First-principles data

formula & case & functional & work of adhesion to Pd(001) (r2SCAN+rVV10) [J/m^2] \\
\hline
CaFe2O4-type Co$_{2}$CaO$_{4}$ & partner: Pd(001), face: (0 0 1) & r2SCAN+rVV10 & 2.81 \\